First-principles data

Q: What does DD-r2SCAN give for the zinc–chromium complex (Zn_Si–Cr_i) in Si (spin-polarized, total moment 4 μB at charge state 0 and 5 μB at charge state -1)?
A: The total mass-weighted distortion ΔQ (0/-1) is 1.28 amu^½ Å and the peak atomic displacement for the 0/-1 charge-state pair is 0.08 Å.

Q: What does r2SCAN give for an O atom (bonded to 1 In and 2 Ga; 2.95 Å from the defect) at an O vacancy holding one H (charge -1; as H on metal; the missing O was bonded to 3 Ga; nearest metals Ga at 1.8 Å, Ga at 1.8 Å, Ga at 2.0 Å, Ga at 3.3 Å and Ga at 3.6 Å) in amorphous indium-gallium oxide (1:5 In:Ga) (remark: such values missed their lab check; a learned potential made the glass; metals trap two of the electrons, and in HSE06 such forms are almost never as stable as charge +1)?
A: The ¹⁷O quadrupolar coupling constant C_Q is 5.97 MHz and the electric-field-gradient (EFG) asymmetry η is 0.48.